Calculated properties

crystal	symmetry	system	method	remark	result
Ca2AgZn2P3	P63/mmc	neutral P-on-Zn antisite, 48-atom cell	HSE	doubtful	total magnetic moment per cell 0.000 μB; maximum local spin moment 0.059 μB
AlBrS	C2/m	Mg_Al, 1 in 12	rVV10	-	total magnetic moment per cell 1 μB; maximum local spin moment 0.391 μB
Ge2HfO7Sn	C2	Ga_Ge, 25% Ga	LDA	doubtful	total magnetic moment per cell 0.237 μB; maximum local spin moment 0.062 μB
Cd3Se5TeZn3	P3m1	Au_Zn (site 2 of 3), 1 in 12	GGA-PBEsol	doubtful	total magnetic moment per cell 0.361 μB; maximum local spin moment 0.063 μB
wurtzite cadmium monosulfide	P6_3mc	Cu_Cd, 1 in 18	r²SCAN+D3(BJ)	-	total magnetic moment per cell 0.998 μB; maximum local spin moment 0.368 μB
ClHLi2O	P4mm	Vac_H^{0}, 40-atom cell	LDA	-	total magnetic moment per cell 1 μB; maximum local spin moment 0.656 μB
CoAlCl6	-	Ge substituting for Co in a sheet, 1 in 4	GGA-PBEsol	-	total magnetic moment per cell 1 μB; maximum local spin moment 0.270 μB
Ba2BrH3	P-3m1	O_H (12-fold site), 16.7% O	LDA (VWN)	doubtful: the moment doesn't fit the electron count, so bands are partly filled on this k-mesh	total magnetic moment per cell 0.838 μB; maximum local spin moment 0.461 μB
strontium hafnium titanium oxide Sr4Hf3TiO12	P-1	N_O (site 5 of 6), 1 in 24	Hartree-Fock	-	total magnetic moment per cell 1 μB; maximum local spin moment 0.786 μB
CsF6HPt	C2	Sb_Pt, 1 in 4	LDA	-	total magnetic moment per cell 1 μB; maximum local spin moment 0.304 μB
Hf5S6Se2Te2	Cm	vanadium incorporated on the hafnium sublattice (next to 4 S, 1 Se and 1 Te), 1 in 10	r²SCAN+rVV10	doubtful: the moment doesn't fit the electron count, so bands are partly filled on this k-mesh	total magnetic moment per cell 2 μB; maximum local spin moment 1.782 μB
ZrS3	P21/m	Pb substituting for Zr, 1 in 8	r²SCAN+D3(BJ)	-	total magnetic moment per cell 2 μB; maximum local spin moment 0.235 μB
magnesium selenate	Pnma	P_O (site 3 of 3), 1 in 32	LDA	-	total magnetic moment per cell 1 μB; maximum local spin moment 0.828 μB
BaCdOSe	P6_3mc	Cu_Cd, 1 in 8	r²SCAN	-	total magnetic moment per cell 1 μB; maximum local spin moment 0.439 μB
In2NP	Cm	Vac_In^{0} (site 5 of 6), 36-atom cell	GGA-PBEsol	doubtful: the moment doesn't fit the electron count, so bands are partly filled on this k-mesh	total magnetic moment per cell 1.437 μB; maximum local spin moment 0.349 μB
RhTe6Br3	R-3c	Se substituting for Br, 1 in 12	GGA-PBEsol	doubtful: the moment doesn't fit the electron count, so bands are partly filled on this k-mesh	total magnetic moment per cell 0.666 μB; maximum local spin moment 0.164 μB
manganese bismuth telluride MnBi2Te4	P-1	Bi_Te^{0} (site 3 of 4), 28-atom cell	GGA-PBEsol	not the ground state	total magnetic moment per cell 19 μB; maximum local spin moment 4.215 μB
C6Cs2FeN6Ni	Fm-3m	Vac_N^{0}, 32-atom cell	r²SCAN	doubtful	total magnetic moment per cell 3 μB
YScTi2O7	C2	N substituting for O (site 3 of 4), 14.3% N	PBEsol+SOC	-	total magnetic moment per cell 1 μB; maximum local spin moment 0.515 μB; largest magnitude of the atomic orbital moment μL 0.001 μB
rhodochrosite (manganous carbonate)	R-3c	Vac_C^{0}, 40-atom cell	r²SCAN	-	total magnetic moment per cell 2.001 μB; maximum local spin moment 4.567 μB
MgS2Te2Zn3	P3m1	Al_Mg (next to 3 S and 1 Te), 1 in 6	GGA-PBEsol	doubtful	total magnetic moment per cell 0.193 μB; maximum local spin moment 0.029 μB
calcium manganese palladium arsenide Ca2MnPd3As4	P-4m2	Cd_Ca, 1 in 8	GGA-PBEsol	doubtful	total magnetic moment per cell 13.14 μB
Zn6S2Se3Te	P-4m2	neutral Zn vacancy (site 3 of 3), 24-atom cell	r²SCAN+D3(BJ)-ATM	doubtful: the moment doesn't fit the electron count, so bands are partly filled on this k-mesh	total magnetic moment per cell 0.685 μB; maximum local spin moment 0.256 μB
manganese chromium iron oxide Mn2Cr3FeO8	R-3m	Vac_Mn^{0}, 28-atom cell	r²SCAN	-	total magnetic moment per cell 11 μB; maximum local spin moment 4.082 μB
Mn2Rh9Cu	P4/mmm	neutral Rh vacancy (site 3 of 4), 48-atom cell	r²SCAN	doubtful	total magnetic moment per cell 26.64 μB
ilmenite-type zinc metatitanate	-	Pd_Zn, 1 in 8	r²SCAN	-	total magnetic moment per cell 2 μB; maximum local spin moment 1.294 μB
intermetallic CoPt2Ni2	R3m	O_i^{0}, 35-atom cell	HSE	doubtful: the cells may be in different spin or electronic states, so their differences needn't come from the stated change	total magnetic moment per cell 32.65 μB; maximum local spin moment 2.276 μB
aluminum titanium niobium oxide AlTiNbO6	Cc	Cd_Al, 1 in 4	r²SCAN	-	total magnetic moment per cell 1 μB; maximum local spin moment 0.697 μB
cesium scandium sulfide CsScS2	R3m	Sb_S (site 2 of 2), 1 in 14	r²SCAN	-	total magnetic moment per cell 1 μB; maximum local spin moment 0.395 μB
calcium copper tin oxide CaCu3Sn4O12	Im-3	Se_O, 1 in 24	r²SCAN	-	total magnetic moment per cell 6 μB; maximum local spin moment 0.679 μB
palladium tin fluoride PdSnF6	P-31c	Cr_Pd, 1 in 6	r²SCAN+rVV10	doubtful: the cells may be in different spin or electronic states, so their differences needn't come from the stated change	total magnetic moment per cell 6 μB
Ba3ClInSe4	I4/mcm	Vac_Ba^{0} (14-fold site), 36-atom cell	N12	doubtful: the moment doesn't fit the electron count, so bands are partly filled on this k-mesh	total magnetic moment per cell 1.728 μB; maximum local spin moment 0.083 μB